DFT results

At the MEAM (force field) level, Fe₅Ni (R3̄m, #166) (biaxially strained by -1.6% in the (112̄0) plane) shows a V/N of 13 Å³/atom.